Computed values

At the r2SCAN+rVV10 level, orthorhombic InAlS3 (space group Pnnm) shows an atomic volume of 22.3 Å^3/atom.

According to PBE, hexagonal ThRu3B2 (space group P6/mmm) has a volumetric mass density of 11.30 g/cm^3, an E_hull (compound itself excluded from the hull) of -5 meV/atom, an energy of cohesion of 7.01 eV/atom and an electronic density of states at the Fermi level N(EF) of 0.81 per eV per atom.

At the r2SCAN+rVV10 level, a trigonal Zn2HfS4(01-11) slab (space group P-3m1) shows a surface formation energy of 0.47 J/m^2.

According to r2SCAN, interstitial H in GdBO3 (space group Pnma) has a change in total magnetization of the cell upon insertion of one H atom of 0.01 μB.